{"compound": "ordered In2.5Ga0.5Cl4", "space_group": "F-43m, no. 216", "method": "r²SCAN+rVV10 shifted to the HSE06 gap", "long-wavelength refractive index": 1.97, "high-frequency dielectric constant": 3.87, "n at 589 nm": 2.06, "constringence": 13, "direct absorption onset at α = 1 μm⁻¹ [eV]": 3.75, "theoretical absorption onset energy minus bandgap [eV]": 0.15}
{"compound": "YIrF6", "space_group": "R-3", "method": "r²SCAN shifted to the HSE06 gap with spin–orbit coupling", "long-wavelength refractive index": 1.56, "high-frequency dielectric constant": 2.44, "n at 589 nm": 1.58, "zero-frequency electronic birefringence Δn(0)": 0.019, "birefringence value (Δn) at λ = 589 nm": 0.020, "constringence": 64}
{"compound": "Cs3InAs2", "space_group": "Ibam, no. 72", "method": "r²SCAN+rVV10 shifted to the HSE06 gap", "long-wavelength refractive index": 2.65, "high-frequency dielectric constant": 7.03, "n at 589 nm": 3.16, "zero-frequency electronic birefringence Δn(0)": 0.175, "birefringence value (Δn) at λ = 589 nm": 0.388, "direct absorption onset at α = 1 μm⁻¹ [eV]": 1.44}
{"compound": "Sr2Fe2OSe2F2", "space_group": "I4/mmm", "method": "r²SCAN shifted to the HSE06 gap", "long-wavelength refractive index": 2.12, "high-frequency dielectric constant": 4.49, "n at 589 nm": 2.19, "zero-frequency electronic birefringence Δn(0)": 0.159, "birefringence value (Δn) at λ = 589 nm": 0.203, "constringence": 18}
{"compound": "BiCu3O2(SeO3)2I", "space_group": "Pmmn, no. 59", "method": "r²SCAN+rVV10 shifted to the HSE06 gap", "long-wavelength refractive index": 2.16, "high-frequency dielectric constant": 4.68, "n at 589 nm": 2.30, "zero-frequency electronic birefringence Δn(0)": 0.120, "birefringence value (Δn) at λ = 589 nm": 0.191, "direct absorption onset at α = 1 μm⁻¹ [eV]": 2.68}
{"compound": "CsScH2As2O8", "space_group": "P2_1/c, no. 14", "method": "r²SCAN shifted to the HSE06 gap", "long-wavelength refractive index": 1.69, "high-frequency dielectric constant": 2.85, "n at 589 nm": 1.71, "zero-frequency electronic birefringence Δn(0)": 0.021, "birefringence value (Δn) at λ = 589 nm": 0.022, "constringence": 52}
{"compound": "BaPbGeO4", "space_group": "P2_12_12_1, no. 19", "method": "r²SCAN shifted to the HSE06 gap with spin–orbit coupling", "long-wavelength refractive index": 1.96, "high-frequency dielectric constant": 3.85, "n at 589 nm": 2.02, "zero-frequency electronic birefringence Δn(0)": 0.015, "birefringence value (Δn) at λ = 589 nm": 0.019, "constringence": 24}
{"compound": "SmBiO3", "space_group": "C2/m, no. 12", "method": "r²SCAN shifted to the HSE06 gap", "long-wavelength refractive index": 2.25, "high-frequency dielectric constant": 5.04, "n at 589 nm": 2.33, "zero-frequency electronic birefringence Δn(0)": 0.058, "birefringence value (Δn) at λ = 589 nm": 0.069, "constringence": 21}
{"compound": "BeBrCl", "space_group": "Ima2, no. 46", "method": "r²SCAN+rVV10 shifted to the HSE06 gap", "long-wavelength refractive index": 1.73, "high-frequency dielectric constant": 2.98, "n at 589 nm": 1.75, "zero-frequency electronic birefringence Δn(0)": 0.049, "birefringence value (Δn) at λ = 589 nm": 0.052, "constringence": 49}
{"compound": "KNiIrF6", "space_group": "Imma, no. 74", "method": "r²SCAN+U shifted to the HSE06 gap", "long-wavelength refractive index": 1.58, "high-frequency dielectric constant": 2.48, "n at 589 nm": 1.60, "zero-frequency electronic birefringence Δn(0)": 0.042, "birefringence value (Δn) at λ = 589 nm": 0.055, "constringence": 40}
{"compound": "AgTcCl4", "space_group": "P-1", "method": "r²SCAN+rVV10 shifted to the HSE06 gap", "long-wavelength refractive index": 2.28, "high-frequency dielectric constant": 5.20, "n at 589 nm": 2.46, "zero-frequency electronic birefringence Δn(0)": 0.108, "birefringence value (Δn) at λ = 589 nm": 0.169, "direct absorption onset at α = 1 μm⁻¹ [eV]": 2.62}
{"compound": "ZnBeTe2", "space_group": "Pmn21", "method": "r²SCAN+rVV10 shifted to the HSE06 gap", "long-wavelength refractive index": 2.68, "high-frequency dielectric constant": 7.17, "n at 589 nm": 2.87, "zero-frequency electronic birefringence Δn(0)": 0.033, "birefringence value (Δn) at λ = 589 nm": 0.043, "direct absorption onset at α = 1 μm⁻¹ [eV]": 3.35}
{"compound": "KTl2AsBr6", "space_group": "R-3, no. 148", "method": "r²SCAN+rVV10 shifted to the HSE06 gap", "long-wavelength refractive index": 2.15, "high-frequency dielectric constant": 4.61, "n at 589 nm": 2.27, "zero-frequency electronic birefringence Δn(0)": 0.001, "birefringence value (Δn) at λ = 589 nm": 0.006, "constringence": 12}
{"compound": "RaUSi2O8", "space_group": "Cmcm", "method": "r²SCAN shifted to the HSE06 gap", "long-wavelength refractive index": 1.73, "high-frequency dielectric constant": 3.01, "n at 589 nm": 1.76, "zero-frequency electronic birefringence Δn(0)": 0.093, "birefringence value (Δn) at λ = 589 nm": 0.093, "constringence": 48}
{"compound": "K5AgO2S", "space_group": "P4/mmm", "method": "r²SCAN+rVV10 shifted to the HSE06 gap", "long-wavelength refractive index": 1.74, "high-frequency dielectric constant": 3.03, "n at 589 nm": 1.80, "zero-frequency electronic birefringence Δn(0)": 0.074, "birefringence value (Δn) at λ = 589 nm": 0.092, "constringence": 15}
{"compound": "Si", "space_group": "Cmcm, no. 63", "method": "r²SCAN shifted to the HSE06 gap", "long-wavelength refractive index": 3.09, "high-frequency dielectric constant": 9.55, "n at 589 nm": 3.53, "zero-frequency electronic birefringence Δn(0)": 0.023, "birefringence value (Δn) at λ = 589 nm": 0.051, "direct absorption onset at α = 1 μm⁻¹ [eV]": 2.22, "observed": "Si (Fd-3m): refractive index 3.49 (median index), electronic permittivity 12 (rounded value)"}
{"compound": "Sc2O2S", "space_group": "P-3m1", "method": "r²SCAN shifted to the HSE06 gap", "long-wavelength refractive index": 2.36, "high-frequency dielectric constant": 5.57, "n at 589 nm": 2.46, "zero-frequency electronic birefringence Δn(0)": 0.021, "birefringence value (Δn) at λ = 589 nm": 0.019, "constringence": 19}
{"compound": "K3NaCr2Cl9", "space_group": "P-3m1", "method": "r²SCAN+U+rVV10 shifted to the HSE06 gap", "long-wavelength refractive index": 2.58, "high-frequency dielectric constant": 6.65, "n at 589 nm": 1.48, "zero-frequency electronic birefringence Δn(0)": 1.476, "birefringence value (Δn) at λ = 589 nm": 1.163, "direct absorption onset at α = 1 μm⁻¹ [eV]": 0.53}
{"compound": "Li2Ba3Si2", "space_group": "Pbcm, no. 57", "method": "r²SCAN shifted to the HSE06 gap", "long-wavelength refractive index": 3.87, "high-frequency dielectric constant": 14.9, "n at 589 nm": 3.88, "zero-frequency electronic birefringence Δn(0)": 0.170, "birefringence value (Δn) at λ = 589 nm": 0.377, "direct absorption onset at α = 1 μm⁻¹ [eV]": 1.00}
{"compound": "ilesite (MnSO4·4H2O)", "method": "r²SCAN+U+rVV10 shifted to the HSE06 gap", "long-wavelength refractive index": 1.54, "high-frequency dielectric constant": 2.38, "n at 589 nm": 1.55, "zero-frequency electronic birefringence Δn(0)": 0.014, "birefringence value (Δn) at λ = 589 nm": 0.014, "constringence": 79, "observed": "refractive index 1.508 (monoclinic, single value listed)"}
{"compound": "BaCu4Te3", "space_group": "Cmcm", "method": "r²SCAN shifted to the HSE06 gap", "long-wavelength refractive index": 3.27, "high-frequency dielectric constant": 10.7, "n at 589 nm": 3.73, "zero-frequency electronic birefringence Δn(0)": 0.251, "birefringence value (Δn) at λ = 589 nm": 0.440, "direct absorption onset at α = 1 μm⁻¹ [eV]": 0.87}
{"compound": "LaMnInSe3", "space_group": "Cmcm, no. 63", "method": "r²SCAN+rVV10 shifted to the HSE06 gap", "long-wavelength refractive index": 2.73, "high-frequency dielectric constant": 7.46, "n at 589 nm": 3.14, "zero-frequency electronic birefringence Δn(0)": 0.146, "birefringence value (Δn) at λ = 589 nm": 0.150, "direct absorption onset at α = 1 μm⁻¹ [eV]": 2.25}
{"compound": "Ba2CdPoO6", "space_group": "Fm-3m, no. 225", "method": "r²SCAN shifted to the HSE06 gap with spin–orbit coupling", "long-wavelength refractive index": 2.23, "high-frequency dielectric constant": 4.95, "n at 589 nm": 2.36, "direct absorption onset at α = 1 μm⁻¹ [eV]": 1.61, "theoretical absorption onset energy minus bandgap [eV]": 0.71, "direct absorption onset at α = 10 μm⁻¹ [eV]": 2.93}
{"compound": "K2Sn2Si2O7", "space_group": "P-3m1, no. 164", "method": "r²SCAN shifted to the HSE06 gap", "long-wavelength refractive index": 1.89, "high-frequency dielectric constant": 3.56, "n at 589 nm": 1.96, "zero-frequency electronic birefringence Δn(0)": 0.146, "birefringence value (Δn) at λ = 589 nm": 0.202, "constringence": 15}
{"compound": "Na5NpTe4", "space_group": "Immm, no. 71", "method": "r²SCAN+rVV10 shifted to the HSE06 gap", "long-wavelength refractive index": 2.21, "high-frequency dielectric constant": 4.90, "n at 589 nm": 2.41, "zero-frequency electronic birefringence Δn(0)": 0.120, "birefringence value (Δn) at λ = 589 nm": 0.227, "direct absorption onset at α = 1 μm⁻¹ [eV]": 2.60}
{"compound": "Ba2CdGe2O7", "space_group": "P-42_1m, no. 113", "method": "r²SCAN shifted to the HSE06 gap", "long-wavelength refractive index": 1.75, "high-frequency dielectric constant": 3.05, "n at 589 nm": 1.77, "zero-frequency electronic birefringence Δn(0)": 0.025, "birefringence value (Δn) at λ = 589 nm": 0.025, "constringence": 41}
{"compound": "C9H16B10O", "space_group": "P-1, no. 2", "method": "r²SCAN+rVV10 shifted to the HSE06 gap", "long-wavelength refractive index": 1.81, "high-frequency dielectric constant": 3.26, "n at 589 nm": 1.84, "zero-frequency electronic birefringence Δn(0)": 0.181, "birefringence value (Δn) at λ = 589 nm": 0.204, "constringence": 31}
{"compound": "VOF3", "space_group": "Pc, no. 7", "method": "r²SCAN+rVV10 shifted to the HSE06 gap", "long-wavelength refractive index": 1.89, "high-frequency dielectric constant": 3.57, "n at 589 nm": 1.94, "zero-frequency electronic birefringence Δn(0)": 0.090, "birefringence value (Δn) at λ = 589 nm": 0.103, "constringence": 23}
{"compound": "KNa3TcO5", "space_group": "C2/m, no. 12", "method": "r²SCAN shifted to the HSE06 gap", "long-wavelength refractive index": 1.88, "high-frequency dielectric constant": 3.54, "n at 589 nm": 1.89, "zero-frequency electronic birefringence Δn(0)": 0.207, "birefringence value (Δn) at λ = 589 nm": 0.312, "direct absorption onset at α = 1 μm⁻¹ [eV]": 1.88}
{"compound": "hexagonal PuH3", "space_group": "P6_3/mmc, no. 194", "method": "r²SCAN shifted to the HSE06 gap", "long-wavelength refractive index": 2.96, "high-frequency dielectric constant": 8.78, "n at 589 nm": 2.94, "zero-frequency electronic birefringence Δn(0)": 0.374, "birefringence value (Δn) at λ = 589 nm": 0.378, "direct absorption onset at α = 1 μm⁻¹ [eV]": 1.08}
{"compound": "RbGeSbO5", "space_group": "Pna21", "method": "r²SCAN shifted to the HSE06 gap", "long-wavelength refractive index": 1.72, "high-frequency dielectric constant": 2.97, "n at 589 nm": 1.75, "zero-frequency electronic birefringence Δn(0)": 0.008, "birefringence value (Δn) at λ = 589 nm": 0.007, "constringence": 44}
{"compound": "Mg3Ti2VN6", "space_group": "P-1", "method": "r²SCAN shifted to the HSE06 gap", "long-wavelength refractive index": 3.29, "high-frequency dielectric constant": 10.8, "n at 589 nm": 3.09, "zero-frequency electronic birefringence Δn(0)": 0.986, "birefringence value (Δn) at λ = 589 nm": 0.936, "direct absorption onset at α = 1 μm⁻¹ [eV]": 1.46}